Na4Y2ScInS8 in C2/m, no. 12
functional: r2SCAN
average of the 6 shortest interatomic distances from the S site: 2.789 Å

Mg2Cd2ZnO5 in Cm
functional: r2SCAN
remark: doubtful
reciprocal of the direction-averaged inverse hole effective mass: 0.824 mₑ

CdGeTeO6 in P-31m, no. 162
functional: r2SCAN
enthalpy of formation: -1.26 eV per atom

ThFe2Si2 in I4/mmm, no. 139
functional: r2SCAN
average DOS within approximately ±0.2 eV of the Fermi level: 0.596 states/eV per atom

Mn6NiAl in Pm-3
functional: r2SCAN+rVV10
enthalpy of formation: 0.05 eV per atom

HgGaSbS in R3m, no. 160
functional: HSE06
remark: doubtful: the gap is so narrow that the bands may be inverted
reciprocal of the direction-averaged inverse hole effective mass: 0.093 mₑ

WRu3CoSi5 in P4mm, +1.2% biaxial strain in the (001) plane
functional: HSE06
calculated bandgap: 0.00 eV

Al3B5N5As3 in P3m1, no. 156
functional: TPSS
remark: doubtful: it includes the strain energy of another functional's geometry
enthalpy of formation: -0.28 eV per atom

Ir3Mg4 in R-3m, no. 166
functional: r2SCAN
remark: doubtful: it relaxed to a cell whose proportions differ from the given one's by over 8%
V/N: 16.9 A^3/atom

ScTiGeN in P-3m1, no. 164
functional: HSE06
calculated bandgap: 0.00 eV

MgMoN2 in P63/mmc, no. 194
functional: MS2
calculated bandgap: 0.84 eV

FePd8 in I4/mmm, spins alternating (110) planes
functional: PBEsol
magnetic moment per atom: 0.00 Bohr magnetons per atom

ε-indium monoselenide
functional: rVV10
V/N: 30.7 A^3/atom

Fe5Ge2 in Ibam, no. 72, (001) biaxial strain, ε = -1%
functional: r2SCAN
remark: doubtful: it relaxed to a cell whose proportions differ from the given one's by over 8%
V/N: 12.6 A^3/atom

CaRhPtSi2 in I-4m2, no. 119
functional: PBEsol
V/N: 16.5 A^3/atom

Al5SiTe4 in I4/m, no. 87
functional: PET-OMat-S (machine-learned potential)
enthalpy of formation: -0.12 eV per atom

La3Cu2Sn4 in C2/m, no. 12, +2% biaxial strain parallel to (100), zero out-of-plane strain
functional: PBEsol
calculated bandgap: 0.00 eV

Pd3Au in Cmmm, no. 65
functional: r2SCAN-L
average DOS within approximately ±0.2 eV of the Fermi level: 1.500 states/eV per atom
average Fermi velocity: 2.588 10⁵ m/s

VMo2TaSe8 in P3m1, no. 156
functional: r2SCAN+rVV10
spin polarization P close to the Fermi level: -9.33 %
largest on-site spin moment: 1.139 μ_B

Rb2InAuH6 in I4/mmm, no. 139
functional: PET-MAD-S 1.6 (machine-learned potential)
remark: without LO-TO splitting
maximum zone-center phonon frequency (no LO-TO splitting): 1200 cm-1

LiRu3C in Pm-3m, no. 221, using the LiFe3C cell parameters
functional: AM05
average DOS within approximately ±0.2 eV of the Fermi level: 0.973 states/eV per atom

BeAs2 in C2/c, no. 15, under 16 GPa
functional: HSE06
a: 10.14 Å
b-axis length: 10.14 Å
lattice parameter c: 7.947 Å
crystal density: 5.454 g/cm³
mean NN distance: 2.108 Å
minimum distance from Be to its nearest neighbors: 2.088 Å

Bi2Te3 in C2/m, at 0.5 GPa
functional: rev-vdW-DF2
calculated bandgap: 0.00 eV
expt.: Bi2Te3 (rhombohedral) at ambient pressure: band gap = 0.15 eV (approximate)

CsGaSe2 in Immm, no. 71, under 8 GPa
functional: revTPSS
strong-absorption onset (α = 10 μm⁻¹): 3.009 eV
reflectance at 589 nm: 22.37 %
n(589 nm): 2.795
extinction coefficient at 589 nm: 0.000
n(193 nm): 2.219
extinction coefficient at 193 nm: 2.203